DFT results

| formula | symmetry | system | functional | remark | result |
|---|---|---|---|---|---|
| gas-phase reaction Al(NHMe)3 → Al(NHMe)2 + NHMe | - | - | a collision-limit estimate on ωB97M(2)//PBE0-D3(BJ) | not checked against measurements | upper bound on log10(k∞/s⁻¹) at 200 °C -26.0; upper bound on log10(k∞/s⁻¹) at 300 °C -18.1; upper bound on log10(k∞/s⁻¹) at 400 °C -12.5 |
| graphite(0001) | - | one impact of a neutral 14 eV Ar atom, incident at 60° from the normal, on a line that passes 1.74 Å from C at the top and 1.03 Å from C at the top, slab at 0 K, depths below the host's highest atom, negative above it | r²SCAN molecular dynamics | one trajectory, not a mean | potential energy gain after 43.7 fs 2.52 eV; potential energy gain after 51.1 fs 2.84 eV; potential energy gain after 70.3 fs 2.75 eV; potential energy gain after 89.6 fs 2.43 eV; potential energy gain after 108.9 fs 2.44 eV; potential energy gain after 128.1 fs 2.62 eV |
| bare Ru(0001) | - | reaction HfCp(NMe2)3 → Hf(C5H5)(NMe2)2* + NMe2* (HfCp(NMe2)3 = (cyclopentadienyl)tris(dimethylamido)hafnium) at a full inhibitor layer of benzaldehyde (bound by benzaldehyde → C7H5O* + ½ H2; 2.5 per nm²), less one molecule per cell,, 1.57 nm² cell, gas at 10 Pa | transition-state theory on r²SCAN+rVV10 | not checked against measurements; with estimated vibrations | log10 of the prefactor of the reaction from the adsorbed state in s⁻¹ at 250 °C 8.4; log10(k/s⁻¹) from the adsorbed state at 250 °C -8.7 |
| gaseous GaMe(OH)2 | - | name: dihydroxo(methyl)gallium | ωB97M-V//ωB97X-D3(BJ) | - | O 2p component of the MO emptied upon vertical ionization 45 %; C 2p component of the MO emptied upon vertical ionization 41 %; √⟨r²⟩ of the orbital emptied upon vertical ionization 1.9 Å |
| tin-doped, cation-deficient Zn0.67Mg0.33O, hexagonal BN-like polymorph with planarity enforced, 2.08% dopant and 2.08% compensating vacancies on cation sites | - | relaxed lattice parameters and positions (zero stress), one Zn30Mg16SnO48 SQS, no configurational averaging | r²SCAN+rVV10 | - | effective number of nearest neighbors of O 4.5; average bond length lav of O 2.029 Å |
| AlOF (amorphous) | - | reaction Al* + F* + HNMe2(g) → Al(NMe2)* + HF(g) at a top Al atom (originally bonded to 4 F and 2 O), surface: rebuilt, cell area: 1.39 nm² | ωB97M-V//r²SCAN+rVV10 | not checked against measurements; one site of one small amorphous model | reaction energy of the ligand uptake step 0.69 eV |
| an O vacancy near the interface of HfO2 on Si(001) | - | 0.3 Å into the amorphous HfO2 from interface 1, the upper (001) face of Si against HfO2, at a site bonded to 1 Hf + 2 Si | r2SCAN | one site in one model; one charge is only metastable; a lower structure may be missing; the same calculation in HSE06 missed its lab check | (+2/+1) charge transition level above the Si VBM -0.17 eV |
| Cu | Fm-3m, No. 225 | N atom adsorption on the (111) surface, N adsorbed at the close-packed B step (triangular microfacet), coordinated to 1 Cu at its base, 2 at its upper edge and 2 in the terrace, one adsorbate every 7.6 Å along the step, unreconstructed stepped (332) with 11.7 Å wide terraces | RPBE on rescaled PBEsol geometries | not checked against measurements | energy relative to the most stable terrace site -0.09 eV |
| Al(CH3CH(CH2)CH3)3 adsorbed on Al-terminated θ-CuAl2(001) precovered with 21.9 Cu per nm² | - | in-plane cell area 1.83 nm² | r²SCAN+rVV10//rev-vdW-DF2 | the same calculation in rev-vdW-DF2 missed its lab check on clean surfaces; the layer has a lower arrangement that the search missed; the layer is metastable | binding energy to the surface (negative if bound) -2.85 eV |
| amorphous InGaZnO4 | - | Zn atom (bonded to 4 O; 3.98 Å from the defect) at an O vacancy holding two H (charge 0; as two H on metals; the missing O was bonded to 2 Ga and 1 Zn; nearest metals Ga at 1.7 Å, Ga at 1.9 Å, Zn at 2.0 Å, Zn at 3.8 Å and In at 3.9 Å) | HSE06 on r²SCAN geometries | such values missed their lab check; a learned potential made the glass | ⁶⁷Zn NMR quadrupolar coupling parameter C_Q -12.5 MHz |
| zinc-blende BN | - | phosphorus at the boron position (P(B)), uncharged defects, concentration 1×10^20 cm^-3 | HSE06 (partly with r²SCAN force constants) + T-matrix and Boltzmann transport | the same calculation in r2SCAN missed its lab check; from a small supercell, whose images affect the defect strongly | LTC at 300 K with a 20 nm boundary MFP 54.9 W/(m K); LTC at 300 K with a 100 nm boundary MFP 127 W/(m K); LTC at 300 K with a 1000 nm boundary MFP 230 W/(m K) |
| P substituting for Mo at the (112)[1-10] symmetric tilt grain boundary in C11b MoSi2 | - | 2.44 solute atoms per nm² | PBEsol + Landauer transport | the same calculation in r2SCAN missed its lab check on pure metals' clean boundaries; may not be converged; sensitive to the cell, as the crystal has few channels | increase in resistance-area product over the clean boundary 10.8 fΩ m²; area-specific resistance 24.5 fΩ m²; average reflection probability R 78.0 %; Landauer–Büttiker conductance per unit area 0.03179 ×10¹⁵ S/m² |
| Sc_Al at the 180° (10-10) domain wall in wurtzite AlN | - | zigzag inversion domain wall IDB*, defect charge 0, one defect in every 93 Å² of wall plane | r²SCAN+rVV10 | - | shortest scandium bond at the most stable domain-wall position 2.02 Å; AIM charge of Sc (Bader partitioning) at its optimal site at the domain wall 1.88 e; shortest Sc bond length in the preferred domain 2.03 Å; QB(Sc), lower-energy domain 1.88 e |
| α-cristobalite SiO2(101) with 4.9 single silanols per nm² | - | surface O atom (bonded to 2 Si, and to La of the adsorbate; 1.7 Å below the adsorbate-free surface's top heavy atom) beside the adsorbed product of the step La-O-H* + Hf(NMe2)4 → La-O-Hf(NMe2)3* + HNMe2 (earlier: LaCp3 binds at O-H and loses Cp as CpH, then H2O replaces the grafted group's Cp with OH, releasing CpH (twice)), coverage 0.61 per nm² | PBEsol ΔSCF on r²SCAN+rVV10 geometries | its lab check passed, but had no case like this; the product may have lower forms | O 1s BE (vs. E_vac of the adsorbate-free surface, one-point calibration to experiment) 538.11 eV; O 1s binding energy shift relative to the substrate peak 0.17 eV |
| CHC* dissociation to C2* + H* at the (111) surface of iridium | - | - | RPBE//rev-vdW-DF2 | not checked against measurements | reaction energy relative to isolated adsorbed species, without coadsorbate interactions 0.76 eV |
| Si–N bond cleavage by aqueous OH⁻ in the silicon nitride cluster model Si(NH2)3-NHSi(OH)3 | - | plus 3 explicit H2O, etchant conc. 1 M, proceeding associatively | ωB97M-V/C-PCM//B3LYP-D4 | this method missed its lab check; the change with temperature is unreliable; ωB97M-V's Si-N barriers are far below those from measured etch rates | log10 of the Eyring rate constant per bond (s⁻¹) at 80 °C and 1 M etchant 3.2 |
| gas-phase reaction BH2N(CH3)2 → BN(CH3)2 + H2 | - | - | r²SCAN+rVV10//PBE0-D3(BJ) | the same calculation in ωB97M-V missed its lab check on main-group barriers | ΔH‡ at 298 K for one step 367.1 kJ mol⁻¹ |
| substitutional Cl at the O site in a-InGaZnO with In:Ga:Zn = 4:1:1 | - | parent site O, CN = 4: Zn 1.96 Å, In 2.09 Å, In 2.14 Å, In 2.20 Å, Fermi level: CBM, references: ½Cl2, ½O2 | HSE06 (relaxed in HSE06) | a learned potential made the glass; not checked against measurements; one site in one model; includes a lasting rearrangement of the glass | E_form, charge state +1 1.65 eV |
| alpha-Al2O3 | - | phosphorus at the aluminum position (P(Al)), M_tot = 0 μ_B at q = 0, M_tot = 1 μ_B at q = -1 | r2SCAN | such energies were too low in their lab check | vertical photoionization energy for electron emission from charge state -1 4.24 eV; vertical emission energy for recombination of a valence band hole with the defect in charge state -1 2.91 eV |
| sphalerite-structure Ga0.75Sc0.25N:Gd (12.5 at.% of cations) | - | relaxed lattice parameters and positions (zero stress), one Ga30Sc12Gd6N48 SQS, no configurational averaging | r2SCAN | the same calculation in HSE06 missed its lab check; 4f levels left out | calculated energy gap (counting any defect levels) 2.46 eV |
| splitting of CoH(PF2)(PF3)* into CoH(PF3)* + PF2* on the mixed aluminum/cobalt-terminated CoAl(110) surface | - | - | harmonic transition-state theory on rev-vdW-DF2 | this method missed its lab check on barriers; a ligand is bound by another atom than usual; the program warned about an electronic state | base-10 logarithm of the per-site reverse rate constant in s⁻¹ at 300 °C and unit coverages 6.9 |
| amorphous HfO2 surface with an OH density of 6.7 nm⁻² | - | reaction [C2H5O]* + HfI4 → I* + [C2H5O]HfI3 at a full inhibitor layer of ethanol (bound by EtOH + OH* → C2H5O* + H2O; 5.9 per nm²), less one molecule per cell,, A = 1.19 nm² per cell | HSE06-D3(BJ)//r²SCAN+rVV10 | not checked against measurements; a lower path may exist; from a constrained structure, not a true saddle; one patch of a glass that a learned potential made; the top may be a constrained point on the way into the layer | apparent barrier (transition state vs. separated reactants) -0.50 eV |
| reaction Mo(N(CH3)2)4* + O* → Mo(CH3NCH2)(N(CH3)2)3* + OH* on Mo(111) | - | - | harmonic transition-state theory on RPBE//rev-vdW-DF2 | - | common logarithm of the rate constant of the forward reaction in s⁻¹ per site, at 200 °C and unit coverages 6.7; common logarithm of the rate constant of the forward reaction in s⁻¹ per site, at 300 °C and unit coverages 7.8; common logarithm of the rate constant of the forward reaction in s⁻¹ per site, at 400 °C and unit coverages 8.5; base-10 logarithm of the per-site reverse rate constant in s⁻¹ at 300 °C and unit coverages 4.7 |
| B-Ta2O5 | C2/c, No. 15 | bismuth at the tantalum position (Bi(Ta)) | r²SCAN with HSE06 band edges | - | most positive stable charge state 2 e; minimum stable charge q_min -2 e |